DFT results

When zirconia (ZrO2) in #60 is calculated with DFT (PBE), the hole eff. mass (directional harmonic avg.) is 2.424 m_e.
When Al4InP5 in #160 (uniaxial strain ε = +1% along [0001]) is calculated with DFT (PBE), the hole eff. mass (directional harmonic avg.) is 0.382 m_e.